Simulation summary

formula; symmetry; method; energy of formation [eV/atom]
PdSi3Y2; Fmmm; r2SCAN meta-GGA; -0.97
HfPd2Zn3; P4mm; r2SCAN meta-GGA; -0.43
Bi5LaY4; Immm; r²SCAN+rVV10; -1.16
CuPd3Y4; Pmm2; r2SCAN meta-GGA; -0.76
AlTa3S6; P63/mcm; r2SCAN meta-GGA; -1.25
ordered AgCd0.5Zn0.5F4; P-1; r2SCAN meta-GGA; -1.89
Cs2HgSe8Sn3; P212121; r²SCAN+rVV10; -0.72
F8O5Sb6; P1; r²SCAN+rVV10; -2.01
Ag2F4O2Tc; C2/m; r2SCAN meta-GGA; -1.57
half-Heusler LiAlSn; F-43m; r2SCAN meta-GGA; -0.20
CaFe2O12Se4; P1; r²SCAN+U; -1.44
AgZn5; Amm2; r2SCAN meta-GGA; -0.02